DFT results

compound & space group & functional & remark & calculated E_g [eV] \\
\hline
orthorhombic NaLi2CuS2 & Ibam & DFT-HSE06 & - & 3.47 \\
monoclinic CaAg2PbCl8 & P2/m & DFT-HSE06 & - & 0.00 \\
monoclinic ordered OsAs0.5P1.5 & Pm & DFT-r2SCAN & - & 0.82 \\
triclinic Li2PbNpCl8 & P-1 & r2SCAN+U & - & 1.96 \\
Ba3Y2WO9 & P-3m1 & DFT-HSE06 & - & 3.88 \\
tetragonal Gd4Si2O7Se3 & I4_1/amd & DFT-r2SCAN & - & 2.06 \\
trigonal Sr3Mn2Cu2P4 & P-3m1 & DFT-r2SCAN & - & 0.00 \\
monoclinic Rb2Ag3Cl5 & C2/m & DFT-HSE06 & - & 3.34 \\
Ba2TaVS6 & C2/m & DFT-r2SCAN & - & 0.21 \\
orthorhombic Na2SrBr4 & Imma & DFT-HSE06 & - & 5.48 \\
monoclinic Au3InGe & P2_1/m & DFT-HSE06 & - & 0.00 \\
rhombohedral PaVCo2H6 & R-3m & DFT-HSE06 & - & 0.00 \\
K3CdZn2F9 & P-3m1 & DFT-HSE06 & - & 5.81 \\
TlCoInCl6 & C2 & DFT-HSE06 & - & 3.76 \\
NdYCu2O4 & P-3m1 & DFT-HSE06 & 4f levels left out & 3.84 \\
rhombohedral Rb3PbIn3O8 & R-3m & DFT-HSE06 & - & 3.04 \\
monoclinic Rb4Bi2O5 & Cm & DFT-HSE06 & - & 4.01 \\
monoclinic C2H10Li2N2O8S2 & C2/c & DFT-HSE06 & - & 7.81 \\
trigonal TlNi2S3 & P-3m1 & DFT-r2SCAN & - & 0.46 \\
Sr2CdTcO6 & P-1 & DFT-HSE06 & - & 1.24 \\
C6H14CuN2O5 & C2/c & DFT-HSE06 & - & 4.27 \\
Mg3CdSe4 & P-43m & DFT-HSE06 & - & 3.03 \\
orthorhombic Cu2VO4(OH) & P2_12_12_1 & DFT-HSE06 & - & 3.33 \\
triclinic TlCu2SnCl8 & P-1 & DFT-HSE06 & - & 1.02 \\